Simulation summary

We ran DFT-HSE06 on Zn substituting for Mg in MgRh3B in C2 (1 in 6) and found that its DOS within ~0.4 eV of EF is 0.506 states/eV per atom. We ran DFT-PBEsol on magnesium replacing niobium in A15 Nb3Rh (on 1 of 24 sublattice sites) and found that its DOS within ~0.4 eV of EF is 0.849 states/eV per atom. We ran DFT-HSE06 on a neutral Al-on-Hf antisite in Al4HfZr2C6 in R-3m (52-atom cell) and found that its DOS within ~0.4 eV of EF is 0.129 states/eV per atom. When a neutral vacant ruthenium site in MgVRuCo in F-43m (supercell size: 32 atoms) is calculated with DFT-r2SCAN (remark: doubtful: the average over energy may be far from the value at the Fermi level itself, and can even change the other way), the DOS within ~0.4 eV of EF is 0.449 states/eV per atom. We ran DFT-PBEsol on copper replacing iron in full-Heusler Co2FeAl (on 1 of 8 sublattice sites) and found that its DOS within ~0.4 eV of EF is 0.519 states/eV per atom, its electron spin polarization in an energy window around EF is -6.87 %, its total spin moment ms of the cell is 33.89 μ_B and its largest atomic spin magnetic moment is 2.731 μ_B. We ran r2SCAN+SOC on potassium replacing strontium in SrY2Al9 in R-3m (on 1 of 4 sublattice sites) and found that its DOS within ~0.4 eV of EF is 0.409 states/eV per atom. When a neutral tin antisite on the indium site in In3Sn in Pm-3m (supercell size: 32 atoms) is calculated with DFT-r2SCAN (remark: doubtful), the DOS within ~0.4 eV of EF is 0.498 states/eV per atom. When Mg substituting for Ag (next to 10 Ag and 2 Sn) in Ag5Sn in R32 (1 in 20) is calculated with N12, the DOS within ~0.4 eV of EF is 0.271 states/eV per atom. When bismuth replacing palladium in B2 PdAl (on 1 of 16 sublattice sites) is calculated with DFT-HSE06, the DOS within ~0.4 eV of EF is 0.235 states/eV per atom. We ran DFT-PBEsol on germanium replacing silicon (9-fold site) in Nb5Si3 in Fmmm (on 1 of 12 sublattice sites) and found that its DOS within ~0.4 eV of EF is 0.427 states/eV per atom. When Au substituting for Pt (site 3 of 4) in Mg2RuPt9 in P4/mmm (1 in 18) is calculated with OFR2, the DOS within ~0.4 eV of EF is 0.951 states/eV per atom. We ran rVV10 on Sr2CoO2Br2 in I4/mmm and found that its DOS within ~0.4 eV of EF is 0.334 states/eV per atom, its electron spin polarization in an energy window around EF is -74.36 % and its largest atomic spin magnetic moment is 2.099 μ_B.